{"formula": "Li2NaN3O6", "sg": "#44", "xc": "PBE", "highest zone-center phonon frequency of the computed cell [cm^-1]": 1325}
{"formula": "PtNa2H4", "sg": "#139", "xc": "PW91", "remark": "doubtful", "hole conductivity effective mass (directional harmonic mean) [m₀]": 2.515}
{"formula": "Te-I", "case": "point defect I_Te, 1 out of 27", "xc": "PBE+D3", "substitutional energy [eV]": -0.1}
{"formula": "ZrHf7N8", "sg": "#187", "xc": "PBEsol", "DOS within ~0.4 eV of EF [states/eV per atom]": 0.239}
{"formula": "Sc5GaN6", "sg": "#187", "case": "neutral point defect Vac_Sc (site 2 of 3), 36-atom supercell, elemental reference states", "xc": "PET-OMat-S (machine-learned potential)", "ΔEf [eV]": 9.4}
{"formula": "alpha-quartz GeO2", "sg": "P3221", "case": "(0001) surface, 11.4 Å film", "xc": "PBE", "EA [eV]": 4.7}
{"formula": "SnPtSe3S", "case": "sheet", "xc": "HSE06", "remark": "doubtful", "EA [eV]": 4.5}
{"formula": "alpha-MgH2 (0 0 1)", "case": "thickness t = 9.0 Å", "xc": "HSE06@PBE", "calculated band-gap energy [eV]": 4.5}
{"formula": "In5GaP2As4", "sg": "P1", "xc": "PBE", "a-axis length [Å]": 4.258, "cell parameter along the b axis [Å]": 7.421, "unit cell dimension c [Å]": 11.30}
{"formula": "ZrVN2", "sg": "R-3m", "case": "(10-10) surface, 3.6 Å film", "xc": "PBEsol", "work function [eV]": 3.8}
{"formula": "Pd2CaAs2 (1 0 0)", "sg": "#139", "case": "thickness t = 4.3 Å", "xc": "r2SCAN", "specific surface energy [J/m^2]": 0.8}
{"formula": "Nb2CP MAX phase", "case": "neutral point defect P_C, 32-atom simulation cell", "xc": "optB88-vdW", "DOS within ~0.4 eV of EF [states/eV per atom]": 0.366}
{"formula": "TiWSiGe", "sg": "#25", "case": "point defect Nb_W, 1 out of 8", "xc": "PBEsol", "substitutional energy [eV]": -0.7}
{"formula": "CuCo (10-10)", "sg": "#194", "case": "thickness t = 6.4 Å", "xc": "PBEsol", "specific surface energy [J/m^2]": 2.1}
{"formula": "CdNa2Cl4 (0 1 0)", "sg": "#55", "case": "thickness t = 17.7 Å", "xc": "PBE", "ionization potential [eV]": 7.2}
{"formula": "AlScO3", "sg": "#161", "case": "point defect Pb_Al, 25% Pb-doped", "xc": "PBEsol", "net spin magnetic moment per cell [μ_B]": 0.999, "highest spin moment of any atom [μ_B]": 0.222}
{"formula": "MoWB2 (1 0 0)", "sg": "#119", "case": "thickness t = 6.2 Å", "xc": "PBEsol", "⟨dNN⟩ [Å]": 2.042, "film thickness measured between the outermost atomic centers [Å]": 4.660, "shortest interatomic distance [Å]": 1.808}
{"formula": "HgCd2Be2Te5 (11-20)", "sg": "#160", "case": "thickness t = 8.6 Å", "xc": "PBE+D3(BJ)", "remark": "doubtful: it includes the strain energy of another functional's geometry", "specific surface energy [J/m^2]": 0.3}
{"formula": "Al6As2PSb3", "sg": "#8", "xc": "SCAN", "CBM effective mass [m₀]": 0.14}
{"formula": "Ru4GeSi3", "sg": "#146", "xc": "r2SCAN", "a-axis length [Å]": 6.685, "unit cell dimension c [Å]": 8.293}
{"formula": "Ti2TaNiPd2Ge3", "sg": "Amm2", "xc": "PBEsol", "mean interatomic distance between nickel and its 4 nearest neighbouring atoms [Å]": 2.383}
{"formula": "CaF2-type CoSi2 (1 1 0)", "case": "thickness t = 9.4 Å", "xc": "LDA", "remark": "doubtful: it includes the strain energy of another functional's geometry", "specific surface energy [J/m^2]": 2.1}
{"formula": "ScAlP2", "sg": "P3m1", "case": "(11-20) surface, 8.0 Å film", "xc": "PBE", "EA [eV]": 3.8}
{"formula": "Hf2Se3S", "sg": "Cm", "case": "sheet, 3 layers", "xc": "PBEsol", "ionization potential [eV]": 5.6}